Calculated properties

| formula | space group | case | theory | remark | result |
|---|---|---|---|---|---|
| YCoSi2 | Cmcm | - | RPBE + Boltzmann transport | the same calculation in r2SCAN missed its lab check | ρ$_{ph}$ along the a axis at 373 K 29.4 uOhm cm; ρ$_{b}$(373 K), phonon-limited 100 uOhm cm; c-axis phonon-limited resistivity at 373 K 22.2 uOhm cm; phonon-limited electrical resistivity at 373 K, averaged over directions 33.7 uOhm cm |
| OH-terminated β-Ga$_{2}$O$_{3}$(010) with 5.8 terminal OH/nm² plus 5.8 bridging OH/nm² | - | reaction O-GaEt2* + N2O → O-GaEt(OEt)* + N2 (oxidant's insertion; following O-H* + GaEt3 → O-GaEt2* + C2H6; the grafted Ga is bonded to one O and one OH of the surface), in-plane supercell area 1.37 nm² | ωB97M-V//r²SCAN+rVV10 | not checked against measurements | energy barrier measured from the adsorbed state 2.49 eV; E$_{TS}$ − E(separated reactants) 2.07 eV; E$_{a}$,rev (from adsorbed products) 6.03 eV; overall barrier height, largest energy difference between any state and a later, higher one, counting desorption 2.49 eV |
| Cs_ad on free-standing ML h-BN | - | - | DFT-HSE06 | such sites, shapes and spins missed their lab check | total spin moment, charge state +1 0.0 Bohr magnetons; shortest Cs–N interatomic distance at charge +1 3.43 Å; Bader (QTAIM) charge of the Cs atom, q = +1 0.95 e; total spin moment, charge state 0 1 Bohr magnetons |
| Na/Ga co-doped zinc-blende ZnO (16.7% Na and 16.7% Ga, as fractions of cation sites) | - | fully relaxed Zn$_{32}$Na$_{8}$Ga$_{8}$O$_{48}$ supercell, one special quasi-random structure | DFT-r2SCAN | not checked against measurements | energy above the wurtzite phase 3.3 meV per formula unit |
| baddeleyite-type hafnium oxide | - | Hf-site Sc neighboring a Cu interstitial (Sc$_\text{Hf}$–Cu$_\text{i}$), overall spin moment 0 μB when the defect charge is +2, 1 μB when it is +1 | HISS | such values missed their lab check | Franck–Condon shift d$_{FC}$ in charge state +2, from the geometry of charge state +1 1.14 eV; Huang–Rhys factor for lattice relaxation after the charge-state change +1 → +2, evaluated in charge state +2 22; effective phonon energy ħΩ in charge state +2, along the +2/+1 configuration coordinate 46 meV; Franck–Condon shift d$_{FC}$ in charge state +1, from the geometry of charge state +2 1.25 eV; Huang–Rhys factor for lattice relaxation after the charge-state change +2 → +1, evaluated in charge state +1 25; effective phonon energy ħΩ in charge state +1, along the +2/+1 configuration coordinate 44 meV |
| low quartz (silica) | - | Si-site Sn neighboring a Na interstitial (Sn$_\text{Si}$–Na$_\text{i}$), charge 0, spin 1/2, about C1 symmetry, nucleus: O with 1 Si at 1.59 Å, 1 Sn at 2.03 Å and 1 Na at 2.34 Å, 2.03 Å from the atom with the most spin | DFT-HSE06 | - | ¹⁷O Fermi contact term -13.5 MHz; anisotropic ¹⁷O hyperfine coupling constant b (A∥ = a + 2b) -3.58 MHz; ¹⁷O C$_{Q}$ -4.57 MHz; electric field gradient asymmetry parameter 0.76; spin-up minus spin-down electron count in the atom's Voronoi cell 0.020 electrons; local s-channel spin population (PAW-sphere projection) 0.002 electrons |
| diamond-cubic germanium | - | substitutional Al neighboring substitutional In (Al$_\text{Ge}$–In$_\text{Ge}$), overall spin moment 0 μB when the defect charge is 0, 1 μB when it is -1 | DD-r²SCAN | the pair isn't bound at some charges; from an extrapolated curve; such barriers missed their lab check, and real ones can be far lower | classical barrier to electron trapping by the defect in charge state 0, from configuration-coordinate curves 0.42 eV |
| free-standing (001) slab of polar orthorhombic (Pca21) Hf$_{0.5}$Zr$_{0.5}$O$_{2}$ with 6 cation layers | - | polar axis c, Hf and Zr in alternating planes, 1×2 cell, with 2 OH⁻ on the positive face and 2 H⁺ on the negative face, doped with 2 In for Hf and 1 O vacancy per 53 Å² cell, dopants in the outermost cation layer at the negative face | r²SCAN on r²SCAN+rVV10 geometries | not checked against measurements; includes a lasting rearrangement of the host; sensitive to the arrangement of H | doping-induced shift of the vacuum level at the positive polar face relative to that at the negative polar face -0.04 eV |
| wet-etch step in which aqueous HF$_{2}$⁻ breaks the Si-O bond of the SiO$_{2}$ cluster model Si(OSiH$_{3}$)F$_{2}$-OSiH$_{3}$ | - | 6 additional explicit water molecules, 1 M etchant, associative mechanism | ωB97M-V/SMD//B3LYP-D4 | this method missed its lab check | electronic energy of the third intermediate (an adduct) with respect to the isolated reactants -82.1 kJ mol⁻¹; E$_{elec}$ rel. to isolated reactants (TS4, Si-O breaking) -65.1 kJ mol⁻¹; electronic energy of the exit-channel complex relative to the separated-reactant asymptote -72.3 kJ mol⁻¹ |
| gas-phase dissociation TeMe(NiPr2)⁺ → Te(NiPr2) + CH3⁺ | - | - | ωB97M-V//ωB97X-D3(BJ) | not checked against measurements; the ion is at best metastable | 0 K dissociation energy 4.86 eV |
| NiCl adsorbed on Ni/Si-terminated NiSi(111) precovered with 7.8 Ni per nm² | - | 1.16 nm² cell | r²SCAN+rVV10//rev-vdW-DF2 | the same calculation in rev-vdW-DF2 missed its lab check on clean surfaces | energy of formation from Ni(s), HCl(g) and H$_{2}$(g) -1.75 eV; adsorption energy relative to that on the clean surface (positive = destabilized) 0.30 eV |
| HZO | Pc | Zr-site Al neighboring a H interstitial (Al$_\text{Zr}$–H$_\text{i}$), net spin moment: 1 μB for charge -1, 0 μB for charge -2, metastable defect configuration for charge -1 | HSE06 + one-dimensional multiphonon theory | one charge is never the lowest (negative U); the host also self-traps holes; near or past the s-wave limit, so it only shows fast capture; depends on where the coupling is taken; such values missed their lab check badly, and real capture can be far faster | σ$_{p}$(T = 300 K) for direct multiphonon capture of a hole at a defect of charge -2 1e-13 cm²; σ$_{p}$(T = 150 K) for direct multiphonon capture of a hole at a defect of charge -2 1.1e-13 cm²; σ$_{p}$(T = 450 K) for direct multiphonon capture of a hole at a defect of charge -2 1.1e-13 cm²; C$_{p}$ (300 K, direct multiphonon capture, defect charge q = -2 before capture) 7.4e-07 cm³/s; E$_{a}$(σ$_{p}$) near 300 K, q = -2 before capture 0.00 eV |
| hydrogen-free silicon oxycarbide glass with 9 atomic percent carbon (simulated as Si$_{42}$C$_{10}$O$_{64}$) | - | one NO molecule, at one cell's bottleneck, in a ring of 8 Si, 1 C and 7 O atoms, centred 2.29 Å from the nearest atom of the undisturbed glass, closest contact O to O 2.50 Å | r²SCAN+rVV10 | the glass is a bond-switching model; the search can miss sites where the gas takes an electron or reacts; the barrier is only a lower bound for its path | hop length d over the migration barrier 2.9 Å; maximum net displacement of a glass atom in the jump over the barrier 0.2 Å; activation energy for that single hop out of the shallower well (coarser computational settings) 0.02 eV; energy barrier for that single jump from its lower-energy side at coarser settings 0.73 eV |
| a-InGaZnO (In:Ga:Zn = 1:3:2) | - | O atom (bonded to 1 In, 2 Ga and 1 Zn at 1.83 to 2.33 Å), defect-free quenched configuration #8 | LAK on r²SCAN geometries | such values missed their lab check; a learned potential made the glass | nuclear quadrupole coupling constant C_Q of ¹⁷O 1.88 MHz |
| gaseous Fe(CO)3(thf) | - | name: tricarbonyl(tetrahydrofuran)iron | binary-encounter-Bethe (BEB) theory on G0W0 levels//ωB97X-D3(BJ) | not checked against measurements | 8 eV total electron ionisation (EI) cross-section 0.259 Å²; 10 eV total electron ionisation (EI) cross-section 0.948 Å²; 12 eV total electron ionisation (EI) cross-section 1.62 Å²; 15 eV total electron ionisation (EI) cross-section 3.15 Å²; 20 eV total electron ionisation (EI) cross-section 8.01 Å²; 30 eV total electron ionisation (EI) cross-section 16.0 Å² |
| monolayer MoTe$_{2}$ with an adsorbed Pd_5 cluster | - | lowest-energy isomer identified, without surface reaction | r²SCAN+rVV10 | this method missed its lab check; rests on an intact structure that is metastable against reacting with the surface | dissociation energy for loss of one atom as an isolated adatom 0.41 eV; fragmentation energy into adsorbed clusters of 3 and 2 atoms 0.90 eV |